Q: What does DFT (LDA) give for tetragonal P42/nmc Hf₀.₅Zr₀.₅O₂ with Sr substituting 6.25% of the cation sites and charge-compensating vacancies on 3.12% of the O sites (polar-phase (001) in-plane lattice, ε∥ = -2%, this phase in its lowest-energy epitaxial orientation, single quasirandom Hf₁₅Zr₁₅Sr₂O₆₂ supercell) (remark: the same calculation in r2SCAN+rVV10 missed its lab check; the tetragonal cell is distorted, and is tetragonal only on average)?
A: The average low-frequency dielectric constant at constant strain is 29.7, the static εzz at fixed strain (z along both the film normal and the fourfold axis) is 26.3, the minimum principal value of the static relative permittivity tensor at fixed strain is 23.9, the intermediate principal value of the clamped static dielectric tensor is 27.7 and the largest principal static relative permittivity ε^S is 37.5.

Q: What does DFT-PBEsol give for the rutile modification of TiO₂ ((001) film clamped to the lattice of SnO2, space group I-4, the ideal rutile cell's axes a ≤ b, single domain at 0 K and fixed strain) (remark: the same calculation in r2SCAN+rVV10 missed its lab check; undoped rutile TiO2 comes out much too soft)?
A: The directionally averaged static relative permittivity εr is 103, the static relative permittivity along the film normal is 155, the static relative permittivity along the a axis is 77.4, the static relative permittivity along the b axis is 77.4 and the total (ionic + electronic) dielectric constant in the c direction is 155.

Task: estimate the DFT-PBEsol result for perovskite SrTiO₃:Ca (5 Ca_Sr per 8 f.u.) (one quasi-random cell, stress-free, space group Pm, pseudocubic axes a ≤ b ≤ c, single domain at 0 K and fixed strain) (remark: the same calculation in r2SCAN+rVV10 missed its lab check; the perovskite cell's tilts and polarity may come from its cation order; the cell is polar, so this may be a frozen ferroelectric's response; omits the quantum motion that keeps real SrTiO3 non-polar).
Answer: directionally averaged static relative permittivity εr 249, static relative permittivity along the a axis 460, static relative permittivity along the b axis 140 and total (ionic + electronic) dielectric constant in the c direction 147

Q: What does DFT (LDA) give for HfO₂ with the tetragonal P42/nmc structure (epitaxial constraint: polar phase (011), biaxial strain -1%, orientation chosen by lowest energy for this phase) (remark: the same calculation in r2SCAN+rVV10 missed its lab check; the tetragonal cell is distorted, and is tetragonal only on average)?
A: The average low-frequency dielectric constant at constant strain is 25.0, the out-of-plane static dielectric constant (constant strain, c axis in plane) is 26.6, the minimum principal value of the static relative permittivity tensor at fixed strain is 18.8, the intermediate principal value of the clamped static dielectric tensor is 26.6 and the largest principal static relative permittivity ε^S is 29.8.

Q: What does DFT-PBEsol give for perovskite SrTiO₃:Hf (1 Hf_Ti per 4 f.u.) ((001) epilayer with -2% strain along both in-plane directions, space group P4, referred to pseudocubic axes a ≤ b, monodomain, constant strain, 0 K) (remark: the same calculation in r2SCAN+rVV10 missed its lab check; for one orientation of the dopants; the cell is polar, so this may be a frozen ferroelectric's response; omits the quantum motion that keeps real SrTiO3 non-polar)?
A: The directionally averaged static relative permittivity εr is 97.7, the static relative permittivity along the film normal is 41.2, the static relative permittivity along the a axis is 126, the static relative permittivity along the b axis is 126 and the total (ionic + electronic) dielectric constant in the c direction is 41.2.

Q: What does DFT-r2SCAN give for tetragonal P42/nmc Hf₀.₅Zr₀.₅O₂ with Lu substituting 6.25% of the cation sites and charge-compensating vacancies on 1.56% of the O sites (polar-phase (001) in-plane lattice, ε∥ = 0%, this phase in its lowest-energy epitaxial orientation, single quasirandom Hf₁₅Zr₁₅Lu₂O₆₃ supercell) (remark: the same calculation in r2SCAN+rVV10 missed its lab check; the tetragonal cell is distorted, and is tetragonal only on average)?
A: The average low-frequency dielectric constant at constant strain is 48.3, the out-of-plane static dielectric constant (constant strain, c axis in plane) is 61.0, the minimum principal value of the static relative permittivity tensor at fixed strain is 20.6, the intermediate principal value of the clamped static dielectric tensor is 39.0 and the largest principal static relative permittivity ε^S is 85.4.

Task: estimate the DFT-r2SCAN result for HfO₂ (Pca2₁) doped with Si at 6.25% of the cation sublattice (film orientation (111), 0% biaxial strain, Hf₃₀Si₂O₆₄ simulation cell, one quasi-random structure) (remark: not checked against measurements).
Answer: average low-frequency dielectric constant at constant strain 24.3, static relative permittivity εr along the film normal at constant strain 24.4, mean electronic dielectric constant 4.61, static dielectric constant along the long a axis at fixed strain 18.8, static dielectric constant along b at fixed strain 26.7 and polar-axis (c) static dielectric constant, strain-clamped 27.3

Q: What does r2SCAN+rVV10 give for polar orthorhombic (Pca21) Hf0.5Zr0.5O2 with Ti on 6.25% of the cation sites ((111) film at 0% biaxial strain, one quasi-random Hf15Zr15Ti2O64 cell) (remark: not checked against measurements)?
A: The average low-frequency dielectric constant at constant strain is 25.2, the static relative permittivity εr along the film normal at constant strain is 24.9, the mean electronic dielectric constant is 5.02, the static dielectric constant along the long a axis at fixed strain is 21.7, the static dielectric constant along b at fixed strain is 27.4 and the polar-axis (c) static dielectric constant, strain-clamped is 26.5.

Task: estimate the DFT-PBEsol result for rutile TiO2 with 1 Sc for Ti and 1 Ta for Ti in 8 formula units (lowest arrangement found, stress-free, space group P1, the ideal rutile cell's axes a ≤ b, single domain at 0 K and fixed strain) (remark: the same calculation in r2SCAN+rVV10 missed its lab check; functionals give different space groups; the cell is polar, so this may be a frozen ferroelectric's response; undoped rutile TiO2 comes out much too soft).
Answer: directionally averaged static relative permittivity εr 190, static relative permittivity along the a axis 211, static relative permittivity along the b axis 216 and total (ionic + electronic) dielectric constant in the c direction 142

Q: What does r2SCAN+rVV10 with PBEsol's Born charges and ε∞ give for rock-salt-structured MgO with Mg-site Be substitution (1 in 16 f.u.) ((111) film clamped to the lattice of VN, space group Cm, pseudocubic axes a ≤ b ≤ c, single domain at 0 K and fixed strain) (remark: this method missed its lab check; r2SCAN+rVV10 misses the rise in permittivity seen in real (Be,Mg)O films)?
A: The directionally averaged static relative permittivity εr is 9.32, the static relative permittivity along the film normal is 9.89, the static relative permittivity along the a axis is 9.24, the static relative permittivity along the b axis is 9.24 and the total (ionic + electronic) dielectric constant in the c direction is 9.48.

Task: estimate the DFT-PBEsol result for Pca2_1 HfO₂:(La,Ge) with 12.5% La and 6.25% Ge on the cation sublattice and 3.12% charge-compensating V_O on the O sublattice (unstressed, disorder represented by a single Hf₂₆La₄Ge₂O₆₂ quasirandom cell) (remark: the polar phase is strongly distorted).
Answer: average low-frequency dielectric constant at constant strain 25.6, static dielectric constant along the long a axis at fixed strain 20.7, static dielectric constant along b at fixed strain 27.6 and polar-axis (c) static dielectric constant, strain-clamped 28.6

Q: What does DFT-r2SCAN give for monoclinic (P21/c) HfO2 with Er on 18.8% of the cation sites and compensating vacancies on 4.69% of the O sites (stress-free, one quasi-random Hf26Er6O61 cell)?
A: The average low-frequency dielectric constant at constant strain is 16.9, the minimum principal value of the static relative permittivity tensor at fixed strain is 15.1, the intermediate principal value of the clamped static dielectric tensor is 17.4 and the largest principal static relative permittivity ε^S is 18.4.